Computed values

formula; symmetry; case; theory; workfunction [eV]
Co₃Pd; -; slab model of the (0001) surface, film thickness ~8 Å; PBEsol+SOC; 5.09
NbPt₆Ni₂; C2/m, monoclinic; (001) facet, film 11.5 angstroms in thickness; r2SCAN+rVV10; 5.29